Calculated properties

Compound & Space group & Method & Calculated E$_g$ [eV] \\
\hline
TiAl$_2$BaO$_6$ & P4/mmm & PBEsol0 & 1.98 \\